{"compound": "SiO2(101) surface (α-cristobalite) bearing 4.9 OH/nm² as single silanols", "system": "reaction O-SiMe3* + Al2Me6 → O-Al2Me5* + SiMe4 (inhibitor's displacement; following O-H* + SiMe3(NMe2) → O-SiMe3* + HNMe2; the grafted Si is bonded to one O of the surface), cell cross-section 1.63 nm² parallel to the surface", "method": "r2SCAN+rVV10", "ZPE correction to the activation barrier, relative to the adsorbed state [eV]": -0.03, "zero-point vibrational contribution to the energy of the activated complex, relative to the separated reactants [eV]": -0.03, "change in zero-point energy on adsorption, before reaction [eV]": 0.00, "ΔE_ZPE of the overall reaction, from separated reactants to separated products [eV]": 0.00}
{"compound": "H-terminated Si(001)-(2×1) except at the reaction site", "system": "reaction Ge2H6(g) → GeH3* + GeH3* (dissociative adsorption; GeH3 goes to the Si atom and GeH3 to the Ge atom) at the two atoms of one dimer (bare Si and bare Ge), cell cross-section 2.36 nm² parallel to the surface", "method": "r2SCAN+rVV10", "ZPE correction to the activation barrier, relative to the adsorbed state [eV]": -0.06, "zero-point vibrational contribution to the energy of the activated complex, relative to the separated reactants [eV]": -0.04, "change in zero-point energy on adsorption, before reaction [eV]": 0.02}
{"compound": "Au(111) with 0.9×10¹⁴ Cl/cm² on its terrace", "system": "etch step *AuCl + *Cl → AuCl2(g) (the Au is an adatom, and takes Cl from the terrace), simulation cell with a 1.16 nm² cross-section parallel to the surface", "method": "r2SCAN+rVV10", "remark": "the saddle may be that of another motion", "ΔZPE of the barrier [eV]": -0.01}
{"compound": "otherwise Cl-passivated Si(001)-(2 × 1) surface", "system": "reaction CH3* + H* → CH4(g) (recombinative desorption) at the two atoms of one dimer (Si-CH3 and Si-H), calculated in a cell of 2.36 square nanometers", "method": "r2SCAN+rVV10", "remark": "the reference surface relaxed to a lower form", "zero-point correction to the activation barrier [eV]": -0.11, "zero-point correction to the reaction energy (to the separated products) [eV]": 0.00}
{"compound": "CaF2(111)", "system": "ligand transfer F* + AlCl(CH3)2 → Cl* + AlF(CH3)2, which hands Cl to a top Ca atom (originally bonded to 7 F), 1.52 nm² cell", "method": "r2SCAN+rVV10", "ZPE correction to the activation energy from the adsorbed state [eV]": 0.00, "zero-point contribution to the energy of the transition state above the separated reactants [eV]": 0.06, "ZPVE correction to the adsorption energy before reaction [eV]": 0.05, "zero-point contribution to the reaction energy with reactants and products both at infinite separation [eV]": 0.00}
{"compound": "In0.25Ga0.75N(10-10) clean surface", "system": "reaction NH3(g) → NH2* + H* (dissociative adsorption; NH2 goes to the Ga atom and H to the N atom) at two bonded surface atoms (bare Ga and bare N), cell cross-section 1.39 nm² parallel to the surface", "method": "r2SCAN+rVV10", "remark": "one random arrangement of the alloy", "ZPE correction to the activation barrier, relative to the adsorbed state [eV]": -0.14, "zero-point vibrational contribution to the energy of the activated complex, relative to the separated reactants [eV]": -0.03, "change in zero-point energy on adsorption, before reaction [eV]": 0.12, "zero-point energy correction to the reaction energy from the separated reactants to the product [eV]": 0.07}
{"compound": "bare Si(001)-(2×1) surface, biaxial strain −3.0%", "system": "reaction P (adatom) + Si (top layer) → P (top layer) + Si (adatom) (an adatom's exchange into the top layer), cell cross-section 2.22 nm² parallel to the surface", "method": "r2SCAN+rVV10", "ZPE correction to the barrier [eV]": -0.03, "difference in zero-point energy between products and reactants (products minus reactants) [eV]": -0.01}
{"compound": "bilayer-stepped 4H-SiC(0001), otherwise H-saturated", "system": "reaction SiH4(g) → SiH3* + H* (dissociative adsorption; SiH3 goes to the C atom and H to the Si atom) at an atom of a step's edge and the lower terrace's nearest (bare C and bare Si), cell cross-section 2.62 nm² parallel to the surface", "method": "r2SCAN+rVV10", "ZPE correction to the activation barrier, relative to the adsorbed state [eV]": -0.01, "zero-point vibrational contribution to the energy of the activated complex, relative to the separated reactants [eV]": 0.01, "change in zero-point energy on adsorption, before reaction [eV]": 0.02, "zero-point energy correction to the reaction energy from the separated reactants to the product [eV]": 0.15}
{"compound": "alpha-AlF3 (01-12), 5-fold coordinated site", "system": "ligand transfer F* + BCl3 → Cl* + BFCl2, which hands Cl to a top Al atom (originally bonded to 5 F), simulation cell with a 1.92 nm² cross-section parallel to the surface", "method": "r2SCAN+rVV10", "remark": "the saddle may be that of another motion", "ZPE correction to the activation energy from the adsorbed state [eV]": 0.00, "zero-point contribution to the energy of the transition state above the separated reactants [eV]": 0.04}
{"compound": "Al(111) with 0.9×10¹⁴ Br/cm² on its terrace", "system": "etch step *AlBr + *Br → AlBr2(g) (the Al is an adatom, and takes Br from the terrace), simulation cell with a 1.10 nm² cross-section parallel to the surface", "method": "r2SCAN+rVV10", "remark": "the saddle may be that of another motion", "ΔZPE of the barrier [eV]": 0.00}
{"compound": "(0001) surface of β-Si3N4 terminated by NH2 (6.0 nm⁻²) and NH (6.0 nm⁻²)", "system": "etch step (*N)2SiF2 + MeOH(g) → (*N)SiF2(OCH3) + *NH (MeOH breaking the Si-N back bond; once the site has reacted with 1 HF; the site also has a dative bond to *NH2), computational cell spanning 1.50 nm² in the surface plane", "method": "r2SCAN+rVV10", "zero-point energy correction to the barrier relative to the adsorbed reactant [eV]": -0.01, "zero-point energy difference, transition state minus isolated reactants [eV]": 0.03, "change in zero-point energy upon adsorption, before reaction [eV]": 0.04}
{"compound": "bixbyite-structured In2O3 (111) surface without adsorbates", "system": "etch step CF4(g) → CF3 (on 1 O) + F (on 2 In) (CF4 breaking its C-F bond), computational cell spanning 1.78 nm² in the surface plane", "method": "r2SCAN+rVV10", "zero-point energy correction to the barrier relative to the adsorbed reactant [eV]": -0.04, "zero-point energy difference, transition state minus isolated reactants [eV]": -0.03, "change in zero-point energy upon adsorption, before reaction [eV]": 0.01, "ZPE correction to the reaction energy (separated reactants → product) [eV]": 0.01}